gaseous RhOCl(CO) was studied in r²SCAN-D4//ωB97X-D3(BJ) (remark: the singlet is spin-contaminated, so the true gap may be twice this), where its E(singlet) − E(triplet) equals 24.6 kJ mol⁻¹.

gaseous Mo(SiH2Cl)Cl3 was studied in ωB97M-V//ωB97X-D3(BJ) (remark: the singlet is spin-contaminated, so the true gap may be twice this), where its E(singlet) − E(triplet) equals 37.9 kJ mol⁻¹.

Within PW6B95-D3(BJ)//ωB97X-D3(BJ), gaseous RhO(acac) (acac: acetylacetonate) (remark: the singlet is spin-contaminated, so the true gap may be twice this) is found to have an E(singlet) − E(triplet) of 24.8 kJ mol⁻¹.

Within PBE0-D3(BJ)//ωB97X-D3(BJ), gaseous Mo(C2H5)Cl3 (remark: the singlet is spin-contaminated, so the true gap may be twice this) is found to have an E(singlet) − E(triplet) of 43.7 kJ mol⁻¹.